DFT (PBE) predicts that Cd3ZnS2Se2 (Cmm2) has an electron effective mass of 0.10 m₀. SevenNet-0+D3(BJ) (machine-learned potential) gives Cd$_2$Ti$_2$P$_3$Cl$_3$ (#12) a heat of formation of -0.76 eV atom⁻¹. LAK predicts that Ti$_3$NiSi$_8$ (#221) (lattice parameters set to Co$_3$NiSi$_8$ values) has a computed band-gap energy of 0.00 eV. vdW-DF-C09 predicts that La$_2$FeNiGa$_4$ (#38) ((001) biaxial strain, ε$_∥$ = +3.6%, ε$_⊥$ = 0) has an electronic DOS in a window of about ±0.2 eV centered on the Fermi energy of 0.783 states/eV per atom, a spin polarization ratio near the Fermi energy of -6.51 % and a largest local magnetic moment (spin contribution) of 2.129 μ_B. DFT (PBE) gives bismuth titanate (Bi$_4$Ti$_3$O$_{12}$) (#12) (-0.8% isotropic strain within the (001) plane) a distance from O to its farthest first-shell neighbor of 2.905 Å and an ε$_⊥$ (normal to the (001) plane) of 0.668 %. DFT (PBE) gives Ge$_2$Si (#225) (lattice parameters set to Ni$_2$Si values) (remark: without LO-TO splitting) a highest optical phonon frequency at Γ of 467 1/cm. PET-OMat-S (machine-learned potential) gives Co$_3$Pd (#164) (remark: without LO-TO splitting) a highest optical phonon frequency at Γ of 275 1/cm. PBE0@PBE gives α-cadmium sulfate (+3% isotropic strain within the (001) plane) a computed band-gap energy of 5.42 eV.